First-principles data

When moly disilicide (MoSi$_2$) [I4/mmm] (C11b structure, in compression along [001], other stresses relaxed) is calculated with r2SCAN (remark: past the first instability in r2SCAN), the transverse strain (perpendicular to the load and to [100], at 18% compressive strain) is 5.9 %, the transverse strain (perpendicular to the load and to [100], at 20% compressive strain) is 6.9 %, the transverse strain (perpendicular to the load and to [100], at 22% compressive strain) is 7.7 %, the transverse strain (perpendicular to the load and to [100], at 24% compressive strain) is 8.5 %, the transverse strain (perpendicular to the load and to [100], at 26% compressive strain) is 9.3 % and the transverse strain (perpendicular to the load and to [100], at 28% compressive strain) is 10.2 %. When the etch step (*O)3SiF + COF2(g) → (*O)2SiF2 + *OCOF (COF2 breaking the Si-O back bond) on amorphous SiO2 with 4.1 OH per nm² (at the Si that starts bonded to F at 1.58, O at 1.60, O at 1.61 and O at 1.63 Å, whose 1.63 Å bond breaks, 1.45 nm² cell) is calculated with r2SCAN+rVV10 (remark: one patch of a glass that a learned potential made; one site of one small amorphous model; the reference surface relaxed to a lower form; the surface is metastable, as it has a lower form), the change in the cell's outward dipole (with the products adsorbed, from the surface before the step) is -0.09 e Å.